Computed values

* Ti2N in P42/mnm, dissolved Cr, rich limits set by the pure elements or spontaneous vacancies, ignoring other compounds: RPBE on r2SCAN geometries (remark: the same calculation in r2SCAN missed its lab check) activation energy for Ti-vacancy-mediated diffusion at equilibrium under Ti-rich conditions, referenced to the most stable site 5.55 eV, equilibrium activation energy for diffusion by the Ti vacancy mechanism, relative to its most stable site (N-rich limit) 3.77 eV